r²SCAN+rVV10 predicts that a wurtzite AlN(0001) film sandwiched between two Pt(111) electrodes under short-circuit boundary conditions (8 cation planes thick, fcc Pt strained to fit the film, single domain, with 1/3 O added for each outermost cation at its top interface, polarized toward the top interface, at the interface that the polarization points toward) (remark: not checked against measurements; an electrode reconstructed; an interface reacted) has a d(outermost film cations–first electrode plane) of 2.52 angstrom, a rumpling of the electrode's first atomic plane of 0.92 angstrom, a net Bader charge on the half of the electrode adjacent to the interface of -4.51 e/nm², a mean N Bader charge (outermost N sites of the film) of -1.95 e, a mean O Bader charge (outermost O sites of the film) of -1.72 e and a maximum protrusion of film nitrogen beyond the film's outermost cations of 1.55 angstrom.
r²SCAN+rVV10 gives a VN(001)/P4mm-PbTiO3(001)/VN(001) capacitor under short-circuit boundary conditions (16 cation planes thick, ending in TiO2 below and PbO above, rock-salt VN strained to fit the film, abrupt single-domain model, polarized away from the top interface, at the interface that the polarization points toward) (remark: not checked against measurements; the electrode is strained by up to 5.3%) a d(outermost film cations–first electrode plane) of 1.97 angstrom, a rumpling of the electrode's first atomic plane of 0.23 angstrom, a net Bader charge on the half of the electrode adjacent to the interface of -0.18 e/nm², a mean O Bader charge (outermost O sites of the film) of -1.27 e and a maximum protrusion of film oxygen beyond the film's outermost cations of -0.14 angstrom.
r²SCAN+rVV10 predicts that a shorted capacitor of monoclinic (P21/c) Hf0.5Zr0.5O2 (001) between RuAl(110) electrodes (8 cation planes thick, ordered alloy, clamped to the polar phase's lattice, twofold axis a along the polar phase's long axis, CsCl-type RuAl strained to fit the film, abrupt single-domain model, at the wider of its two interfaces) (remark: not checked against measurements) has a d(outermost film cations–first electrode plane) of 2.64 angstrom, a rumpling of the electrode's first atomic plane of 0.41 angstrom, a net Bader charge on the half of the electrode adjacent to the interface of 1.84 e/nm², a mean O Bader charge (outermost O sites of the film) of -1.37 e and a maximum protrusion of film oxygen beyond the film's outermost cations of 1.28 angstrom.
r²SCAN+rVV10 predicts that a shorted capacitor of polar (Pca21) ZrO2 (111) between Ru(0001) electrodes (6 cation planes thick, hcp Ru strained to fit the film, abrupt single-domain model, polarization counted from cubic fluorite, with 1/2 H added for each outermost cation at its top interface, polarized toward the top interface, at the interface that the polarization points away from) (remark: not checked against measurements) has a d(outermost film cations–first electrode plane) of 2.89 angstrom, a rumpling of the electrode's first atomic plane of 0.15 angstrom, a net Bader charge on the half of the electrode adjacent to the interface of 1.37 e/nm², a mean O Bader charge (outermost O sites of the film) of -1.25 e and a maximum protrusion of film oxygen beyond the film's outermost cations of 0.98 angstrom.
r²SCAN+rVV10 predicts that a shorted capacitor of tetragonal (P4mm) PbTiO3 (001) between Ag(001) electrodes (16 cation planes thick, ending in TiO2 below and PbO above, fcc Ag strained to fit the film, abrupt single-domain model, polarized toward the top interface, at the interface that the polarization points away from) (remark: not checked against measurements; the electrode is strained by up to 5.0%) has a d(outermost film cations–first electrode plane) of 2.58 angstrom, a rumpling of the electrode's first atomic plane of 0.01 angstrom, a net Bader charge on the half of the electrode adjacent to the interface of 2.37 e/nm², a mean O Bader charge (outermost O sites of the film) of -1.18 e and a maximum protrusion of film oxygen beyond the film's outermost cations of 0.34 angstrom.
r²SCAN+rVV10 gives a shorted capacitor of polar (Pca21) HfO2 (111) between Ru(0001) electrodes (6 cation planes thick, hcp Ru strained to fit the film, abrupt single-domain model, polarization counted from cubic fluorite, with 1/2 O removed and 1/2 N added for each outermost cation at its top interface, polarized toward the top interface, at the interface that the polarization points toward) (remark: not checked against measurements) a d(outermost film cations–first electrode plane) of 2.60 angstrom, a rumpling of the electrode's first atomic plane of 0.15 angstrom, a net Bader charge on the half of the electrode adjacent to the interface of 0.42 e/nm², a mean N Bader charge (outermost N sites of the film) of -1.34 e, a mean O Bader charge (outermost O sites of the film) of -1.29 e and a maximum protrusion of film nitrogen beyond the film's outermost cations of 1.24 angstrom.
r²SCAN+rVV10 predicts that a wurtzite Al0.67Sc0.33N(0001) film sandwiched between two Mo(110) electrodes under short-circuit boundary conditions (8 cation planes thick, ordered alloy with zigzag chains of the rarer cation, bcc Mo strained to fit the film, single domain, with Ti in place of the metal of the electrode's first plane at its top interface, polarized away from the top interface, at the interface that the polarization points away from) (remark: not checked against measurements) has a d(outermost film cations–first electrode plane) of 2.48 angstrom, a rumpling of the electrode's first atomic plane of 0.45 angstrom, a net Bader charge on the half of the electrode adjacent to the interface of 5.78 e/nm², a mean N Bader charge (outermost N sites of the film) of -2.17 e and a maximum protrusion of film nitrogen beyond the film's outermost cations of 0.89 angstrom.
r²SCAN+rVV10 predicts that a wurtzite Al0.67Sc0.33N(0001) film sandwiched between two Pt(111) electrodes under short-circuit boundary conditions (8 cation planes thick, ordered alloy with zigzag chains of the rarer cation, fcc Pt strained to fit the film, single domain, with 1/3 F added for each outermost cation at its top interface, polarized away from the top interface, at the interface that the polarization points away from) (remark: not checked against measurements; an interface reacted) has a d(outermost film cations–first electrode plane) of 3.04 angstrom, a rumpling of the electrode's first atomic plane of 0.30 angstrom, a net Bader charge on the half of the electrode adjacent to the interface of 1.77 e/nm², a mean F Bader charge (outermost F sites of the film) of -0.94 e, a mean N Bader charge (outermost N sites of the film) of -1.63 e and a maximum protrusion of film fluorine beyond the film's outermost cations of 0.11 angstrom.
r²SCAN+rVV10 gives a short-circuited TiN(111)/Hf0.5Zr0.5O2(001)/TiN(111) capacitor with a polar Pca2_1 film and N-terminated electrodes (8 cation planes thick, ordered alloy, rock-salt TiN strained to fit the film, abrupt single-domain model, polarization counted from cubic fluorite, with 1/2 O removed for each outermost cation at its top interface, polarized toward the top interface, at the interface that the polarization points away from) (remark: not checked against measurements; an electrode reconstructed) a d(outermost film cations–first electrode plane) of 3.62 angstrom, a rumpling of the electrode's first atomic plane of 0.23 angstrom, a net Bader charge on the half of the electrode adjacent to the interface of 2.32 e/nm², a mean O Bader charge (outermost O sites of the film) of -1.29 e and a maximum protrusion of film oxygen beyond the film's outermost cations of 1.33 angstrom.